[r2SCAN] Zr5Ga3 (space group #193), Al on the Ga site, with 16.7% aluminum: density of states within about 0.4 eV of the Fermi level = 0.898 states/eV per atom
[vdW-DF-C09] MoPd9Ag2 (space group P4/mmm), In substituting for Ag, 1 in 4 (remark: doubtful: it includes the strain energy of another functional's geometry): substitution energy = -1.68 eV
[vdW-DF-C09] Y2CoAl4Ge2 (space group #139): density of states within about 0.2 eV of the Fermi level = 0.245 states/eV per atom
[vdW-DF-cx] Ti2Ru6C (space group Fm-3m): density of states within about 0.4 eV of the Fermi level = 1.018 states/eV per atom
[PET-OMAD-S+D3(BJ) (machine-learned potential)] ZrSn2S6 (space group #162), two-dimensional crystal, 1-layer: energy of formation = -0.77 eV/atom
[PBEsol] Sc3MoO6 (space group R-3): largest spin moment on one atom = 1.744 μB
[PBEsol] FeAlGe(001) slab (space group #129), slab thickness = 5.5 Å: density of states within about 0.2 eV of the Fermi level = 0.918 states/eV per atom
[HSE06] Hf3Ta2NbN6 (space group #156), neutral missing Nb atom, 48-atom cell, μi = μi(pure element) (remark: doubtful: it includes the strain energy of another functional's geometry): defect formation energy = 3.33 eV
[r²SCAN+rVV10] ZrNiCuSi2 (space group I-4m2), Y substituting for Zr, 1 in 5: substitution energy = -0.10 eV
[HSE06+D3(BJ)] Al4TeSeS2 (space group #8): calculated band gap = 1.88 eV
[HSE06] LaYIrZn (space group #216), Lu on the La site, 1 in every 8 substituted (remark: doubtful: it includes the strain energy of another functional's geometry): substitution energy = -0.49 eV
[HSE06+D3] copper(III) fluoride (space group #12): largest spin moment on one atom = 1.190 μB